DFT results

## β-Si₃N₄, interstitial H atom, charge +1, C3 symmetry, local vibrational mode: the highest of 3, mainly a stretch of N-H
r2SCAN meta-GGA results
remark: rough, as the stretch pulls hard on its neighbours
wave number within the harmonic approximation: 2438 cm⁻¹
harmonic vibrational frequency of the deuterated defect (H → D): 1792 cm⁻¹
harmonic vibrational frequency with one ¹⁴N atom 1.08 Å from the defect's H replaced by ¹⁵N: 2433 cm⁻¹

## amorphous SiO2 with 4.1 OH per nm², band of the symmetric Si-Cl stretch of Cl bonded to Si (mixed with the skeletal bend at Si bonded to C, two Cl and O; one mode per cell) at the reacting site after the step O-H* + Si(nPr)Cl3 → O-Si(nPr)Cl2* + HCl, 1.5 nm² cell
DFT (PBEsol) results
remark: such values missed their lab check in r2SCAN+rVV10; one small patch, and a learned potential made the glass; the product may have lower forms; less sure, as it couples to atoms that were held
wave number (harmonic): 487 cm⁻¹